{"formula": "SrZnSnSe4", "sg": "Ama2, #40", "xc": "hybrid DFT (HSE06)", "electronic permittivity": 5.91, "refractive index": 2.43, "birefringence": 0.289, "reflectance below the gap": 0.174, "electronic polarisability [Å³ per formula unit]": 29.0}
{"formula": "ThFe4P12", "sg": "Im-3, #204", "xc": "r²SCAN+SOC", "remark": "The undoped crystal's own electrons and holes change the coefficient by 10 μV/K or more up to 10¹⁸ per cm³ at 900 K, and the second set's often at heavier doping and lower temperature too. Those values hang on the gap, and on giving electrons and holes the same relaxation time. r2SCAN usually makes a gap too narrow. HSE06 gives these bands a gap of 1.05 eV", "undoped Seebeck coefficient with scattering by density of states (600 K) [μV/K]": 619, "undoped Seebeck coefficient with scattering by density of states (900 K) [μV/K]": 400}